Crystal  Symmetry  Functional  Remark  Ballistic conductance per area (across the (001) plane) [×10¹⁵ S/m²]  Ballistic conductance per area (across the (100) plane) [×10¹⁵ S/m²]  Ballistic conductance per area (across the (110) plane) [×10¹⁵ S/m²]  Ballistic conductance per area (across the (101) plane) [×10¹⁵ S/m²]  Ballistic conductance per area (across the (111) plane) [×10¹⁵ S/m²]  Ballistic conductance per area (mean over all planes) [×10¹⁵ S/m²]
CaNiN  P42/mmc  r²SCAN + SOC  not checked against measurements  0.0611  0.600  0.736  0.538  0.694  0.536